Simulation summary

Compound; Symmetry; System; Method; Result
AlGaOs; I4mm; -; RPA@r2SCAN; formation energy -0.41 eV/atom
ZnCo3N; Pm-3m; -; LDA; "density of states N(E) averaged over approximately EF ± 0.4 eV 1.183 states/eV per atom; spin polarisation near the Fermi level -20.09 %; maximum site-projected spin moment 0.579 Bohr magnetons"
Li2LaBiTe4; P2/m; on the lattice of Li2YBiTe4; r2SCAN; "frequency of the lowest Γ-point optical mode (negative values denote imaginary frequencies) 33.28 cm⁻¹; average electronic part of the relative permittivity 10.52; direction-averaged n(0) 3.243"
InCa₃N; Pm-3m; -; AM05; density of states N(E) averaged over approximately EF ± 0.2 eV 0.680 states/eV per atom
K3Ta2BiO9; P-3m1; -; PBEsol; electron effective mass 0.45 m_e
RuCu8; I4/mmm; at 12 GPa; GFN1-xTB (tight binding); cell volume per atom 12.5 A^3/atom
AuScGe; F-43m; +1.6% uniaxial strain along [111], other dimensions held; r2SCANh; computed VBM–CBM gap 0.64 eV
ScAgSe2; P-421m; -; TM; cell volume per atom 21.2 A^3/atom